{"compound": "LaRu3As2", "space_group": "P6/mmm", "system": "biaxial ε_∥ = +0.8%, (0001) plane", "method": "DFT-PBEsol", "calculated band-gap energy [eV]": 0.00}
{"compound": "ScB5N6", "space_group": "P-62m", "system": "on the lattice of AlB5N6", "method": "PBE0", "calculated band-gap energy [eV]": 4.15}
{"compound": "ordered In0.5Al1.5O3", "space_group": "Cm", "method": "HSE06@PBE", "calculated band-gap energy [eV]": 5.04}
{"compound": "trigonal Te", "space_group": "P3121", "experimental value": "band gap = 0.32 eV (300 K, direct)", "method": "r²SCAN+D3(BJ)-ATM", "calculated band-gap energy [eV]": 0.42}
{"compound": "VSi", "space_group": "Cmmm", "method": "PBE+D2", "calculated band-gap energy [eV]": 0.00}
{"compound": "Al3PAs2", "space_group": "P3m1", "system": "biaxially strained by +1.5% in the (11-20) plane, cell otherwise fixed", "method": "DFT-PBE", "calculated band-gap energy [eV]": 1.37}
{"compound": "Mg2Pb3S4Se", "space_group": "Imm2", "system": "+3% biaxial strain in the (001) plane", "method": "DFT-PBEsol", "calculated band-gap energy [eV]": 0.99}
{"compound": "LaFeSe3", "space_group": "Pm-3m", "method": "HSE03", "calculated band-gap energy [eV]": 0.00}
{"compound": "RuNiAg2", "space_group": "R3m", "system": "on the lattice of RuNiCu2", "method": "DFT-PBE", "calculated band-gap energy [eV]": 0.00}
{"compound": "HfZr2O6", "space_group": "I4/mmm", "system": "pressurized to 1.5 GPa", "method": "HSE06@PBE", "calculated band-gap energy [eV]": 5.38}
{"compound": "ordered Mg0.2Zn0.8S", "space_group": "R3m", "system": "biaxial ε_∥ = +3%, (0001) plane", "method": "DFT-PBEsol", "calculated band-gap energy [eV]": 1.92}
{"compound": "wurtzite-derived ZnSiN2", "system": "biaxial ε_∥ = +1%, (010) plane", "method": "HSE06@PBE", "calculated band-gap energy [eV]": 4.56}